DFT results

compound  space group  theory  remark  result
Cu4Ga2N  I41/amd  PET-MAD-S 1.6 (machine-learned potential)  doubtful: it relaxed to a cell whose proportions differ from the given one's by over 8%  elastic stiffness c44 34.05 GPa; Voigt-Reuss-Hill Poisson ratio ν_VRH 0.375; longitudinal acoustic velocity (polycrystalline average) 4.599 km s⁻¹; isotropic aggregate VS 2.056 km s⁻¹; θD from elastic constants 298.2 K
NbPt2Co  P4/mmm, no. 123  PET-OMat-S (machine-learned potential)  -  elastic stiffness c44 115.8 GPa; Voigt-Reuss-Hill Poisson ratio ν_VRH 0.305; longitudinal acoustic velocity (polycrystalline average) 5.011 km s⁻¹; isotropic aggregate VS 2.656 km s⁻¹; θD from elastic constants 360.3 K
Hf4Pt4TlInSb2  I-4  PET-OMat-S (machine-learned potential)  -  elastic stiffness c44 68.06 GPa; Voigt-Reuss-Hill Poisson ratio ν_VRH 0.296; longitudinal acoustic velocity (polycrystalline average) 4.019 km s⁻¹; isotropic aggregate VS 2.163 km s⁻¹; θD from elastic constants 257.5 K
Al4Ru5  I4/mmm, no. 139  PET-OMat-S (machine-learned potential)  -  elastic stiffness c44 31.11 GPa; Voigt-Reuss-Hill Poisson ratio ν_VRH 0.323; longitudinal acoustic velocity (polycrystalline average) 5.460 km s⁻¹; isotropic aggregate VS 2.793 km s⁻¹; θD from elastic constants 380.8 K
Ti3TaCo4  R-3m, no. 166  PET-OMat-S (machine-learned potential)  -  elastic stiffness c44 20.43 GPa; Voigt-Reuss-Hill Poisson ratio ν_VRH 0.415; longitudinal acoustic velocity (polycrystalline average) 4.907 km s⁻¹; isotropic aggregate VS 1.871 km s⁻¹; θD from elastic constants 265.7 K
LaNiSnGe2  I4mm, no. 107  SevenNet-l3i5 (machine-learned potential)  -  elastic stiffness c44 14.83 GPa; Voigt-Reuss-Hill Poisson ratio ν_VRH 0.388; longitudinal acoustic velocity (polycrystalline average) 3.919 km s⁻¹; isotropic aggregate VS 1.674 km s⁻¹; θD from elastic constants 203.8 K
NiAgIn4  P4/mmm, no. 123  SevenNet-l3i5 (machine-learned potential)  -  elastic stiffness c44 13.48 GPa; Voigt-Reuss-Hill Poisson ratio ν_VRH 0.382; longitudinal acoustic velocity (polycrystalline average) 3.147 km s⁻¹; isotropic aggregate VS 1.375 km s⁻¹; θD from elastic constants 162.8 K
BeCu2PbSe4  I-42m, no. 121  PET-OMAD-S (machine-learned potential)  -  elastic stiffness c44 32.18 GPa; Voigt-Reuss-Hill Poisson ratio ν_VRH 0.338; longitudinal acoustic velocity (polycrystalline average) 3.771 km s⁻¹; isotropic aggregate VS 1.866 km s⁻¹; θD from elastic constants 223.7 K
Mn3Fe2Co2  R3m, no. 160  MEAM (force field)  -  elastic stiffness c44 44.78 GPa; Voigt-Reuss-Hill Poisson ratio ν_VRH 0.355; longitudinal acoustic velocity (polycrystalline average) 5.496 km s⁻¹; isotropic aggregate VS 2.607 km s⁻¹; θD from elastic constants 384.2 K
LaSc4Ga5  P4/mmm, no. 123  PET-OMAD-S (machine-learned potential)  -  elastic stiffness c44 64.55 GPa; Voigt-Reuss-Hill Poisson ratio ν_VRH 0.318
Pb6SnSTe6  R3m  PET-OMAD-S (machine-learned potential)  -  elastic stiffness c44 41.69 GPa; Voigt-Reuss-Hill Poisson ratio ν_VRH 0.286; longitudinal acoustic velocity (polycrystalline average) 2.944 km s⁻¹; isotropic aggregate VS 1.612 km s⁻¹; θD from elastic constants 168.7 K
Co8Pt  I4/mmm, no. 139  MACE-MPA-0 (machine-learned potential)  -  elastic stiffness c44 144.7 GPa; Voigt-Reuss-Hill Poisson ratio ν_VRH 0.275; longitudinal acoustic velocity (polycrystalline average) 5.788 km s⁻¹; isotropic aggregate VS 3.225 km s⁻¹; θD from elastic constants 473.0 K